Calculated properties

Formula & Symmetry & System & Method & Remark & ²⁷Al Fermi contact coupling A_iso [MHz] & ²⁷Al anisotropic hyperfine constant b (A∥ = a + 2b) [MHz] \\
\hline
AlN & - & complex of a Li-on-Al substitution and a Hf-on-Al substitution, charge 0, spin 1/2, about C1 symmetry, nucleus: Al with 4 N at 1.87 to 1.89 Å, 1.89 Å from the atom with the most spin, the lower in isotropic coupling's size of 2 such & DD-PBE0 on HSE06 geometries & the isotropic part lacks core polarization & -27.5 & 1.15 \\
α-Al2O3 & R-3c & complex of an O self-interstitial and a Hf-on-Al substitution, charge +2, spin 1/2, about C1 symmetry, nucleus: Al with 6 O at 1.75 to 1.93 Å, 1.78 Å from the atom with the most spin & PBEsol on HSE06 geometries & the isotropic part lacks core polarization & -17.1 & 0.71 \\
ordered Hf0.5Zr0.5O2 & Pc & complex of a F-on-O substitution and an Al-on-Hf substitution, polar orthorhombic phase, Hf and Zr in alternate (001) planes, charge -1, spin 1/2, on the O site with 2 Hf and 1 Zr at a mean 2.11 Å, about C1 symmetry, nucleus: Al with 5 O at 1.89 to 2.00 Å and 1 F at 1.93 Å, part of the defect, 4.05 Å from the atom with the most spin & HSE06 hybrid DFT & the isotropic part lacks core polarization & 0.87 & 0.23 \\
cubic Y2O3 & Ia-3 & complex of the O vacancy and an Al-on-Y substitution, charge -1, spin 1/2, on the Y site with 6 O at a mean 2.28 Å, about C1 symmetry, nucleus: Al with 2 O at 1.80 to 1.81 Å, part of the defect, 3.31 Å from the atom with the most spin & HSE06 hybrid DFT & the isotropic part lacks core polarization & -117 & 16.6 \\
4H-SiC & - & complex of a Be-on-Si substitution and an Al-on-Si substitution, 4H polytype, charge -1, spin 1, on the hexagonal site of Si and the hexagonal site of Si, about C1 symmetry, nucleus: Al with 4 C at 1.96 to 2.01 Å, part of the defect, 3.63 Å from the atom with the most spin & HSE06 hybrid DFT & the ground state is unsure; rough, as it's sensitive to the k-mesh; the isotropic part lacks core polarization & -11.5 & 4.88 \\
monoclinic HfO2 & - & complex of a La-on-Hf substitution and an Al-on-Hf substitution, charge -1, spin 1/2, about C1 symmetry, nucleus: Al with 6 O at 1.85 to 2.22 Å, part of the defect, 1.87 Å from the atom with the most spin & PBEsol on HSE06 geometries & this charge is never the stable one; the isotropic part lacks core polarization & -10.7 & 0.82 \\
baddeleyite (ZrO2) & - & complex of an Y-on-Zr substitution and an Al-on-Zr substitution, charge -1, spin 1/2, about C1 symmetry, nucleus: Al with 6 O at 1.86 to 2.12 Å, part of the defect, 1.89 Å from the atom with the most spin & HSE06 hybrid DFT & this charge is never the stable one; the isotropic part lacks core polarization & -13.9 & 0.83 \\